Simulation summary

The strontium–niobium complex (Sr_Zr–Nb_Zr) in monoclinic ZrO₂ (charge -2, spin 1/2, about C1 symmetry, nucleus: Zr with 7 O at 1.99 to 2.31 Å, 3.92 Å from the atom with the most spin) was studied in HSE06 (remark: hardly checked against measurements for such a metal; the isotropic part is numerically unsure by about 3 MHz; the isotropic part lacks core polarization), where its A(⁹¹Zr) principal value (smallest in magnitude) equals 2.40 MHz, its ⁹¹Zr principal hyperfine coupling constant of intermediate magnitude equals 3.73 MHz and its ⁹¹Zr principal hyperfine coupling constant of largest magnitude equals 5.19 MHz. Within HSE06, Al on Zr's site next to C on O's site in HfZrO4 (Pc) (polar orthorhombic phase, Hf and Zr in alternate (001) planes, charge 0, spin 1/2, on the O site with 1 Hf and 2 Zr at a mean 2.11 Å, about C1 symmetry, nucleus: Zr with 7 O at 2.11 to 2.29 Å, 3.09 Å from the atom with the most spin) (remark: the isotropic part is numerically unsure by about 3 MHz; the isotropic part lacks core polarization) is found to have an A(⁹¹Zr) principal value (smallest in magnitude) of -9.77 MHz, a ⁹¹Zr principal hyperfine coupling constant of intermediate magnitude of -10.2 MHz and a ⁹¹Zr principal hyperfine coupling constant of largest magnitude of -13.6 MHz.